Calculated properties

| compound | space group | theory | bulk modulus [GPa] |
|---|---|---|---|
| Hf2GeSiO8 | P-1 | DFT (r2SCAN) | 247 |
| CeHfO4 | C2/c | DFT (r2SCAN) | 152 |
| Si3C3H | R-3m | r2SCAN+rVV10 | 105 |
| Ni2Cu4Sn5 | C2/c | DFT (LDA) | 119 |
| Hf9Ta7N24 | C2 | DFT (r2SCAN) | 253 |
| Re7OsAl8Si8 | I4mm | DFT (r2SCAN) | 224 |
| antiperovskite Ca3AuN | - | DFT (PBEsol) | 60 |
| Cd14SnSe16 | Cm | r2SCAN+rVV10 | 44 |
| GdBi17As6Te17S | P1 | r2SCAN+rVV10 | 29 |
| BeHfTe | P-3m1 | DFT (r2SCAN) | 46 |
| ZnWN2 | P63mc | DFT (r2SCAN) | 274 |
| CsPt4CdB2 | I-42m | DFT (r2SCAN) | 95 |